Simulation summary

| crystal | symmetry | functional | result |
|---|---|---|---|
| Pd$_8$Cu | I4/mmm, #139 | PET-OMat-S (machine-learned potential) | arithmetic mean of the Voigt and Reuss shear moduli 40.62 GPa; Hill-averaged Young's modulus 112.2 GPa; C11 229.7 GPa; C12 97.39 GPa; C13 145.5 GPa; C33 182.7 GPa |
| Zr$_7$TiSi$_4$ | Amm2, #38 | PET-OMat-S (machine-learned potential) | arithmetic mean of the Voigt and Reuss shear moduli 84.35 GPa; Hill-averaged Young's modulus 205.9 GPa; maximum zone-centre vibrational frequency of the computational cell 341.8 cm⁻¹; mixing energy relative to Zr$_2$Si and Ti$_2$Si in the I4/mcm structure 20.94 meV/atom; Voigt-Reuss-Hill Poisson ratio ν$_{VRH}$ 0.221; aggregate compressional wave velocity V$_P$ 6.365 km s⁻¹ |
| Y6PbGeC2 | Fm-3m | PET-MAD-S 1.6 (machine-learned potential) | arithmetic mean of the Voigt and Reuss shear moduli 58.71 GPa; Hill-averaged Young's modulus 142.1 GPa; maximum zone-centre vibrational frequency of the computational cell 514.4 cm⁻¹; mixing energy relative to Y$_3$GeC and Y$_3$PbC in the Pm-3m structure 5.199 meV/atom; Voigt-Reuss-Hill Poisson ratio ν$_{VRH}$ 0.210; aggregate compressional wave velocity V$_P$ 5.143 km s⁻¹ |
| Mg2PdAl | P63/mmc | PET-MAD-S 1.6 (machine-learned potential) | arithmetic mean of the Voigt and Reuss shear moduli 44.61 GPa; Hill-averaged Young's modulus 113.0 GPa; C11 147.2 GPa; C12 72.69 GPa; C13 38.19 GPa; C33 140.0 GPa |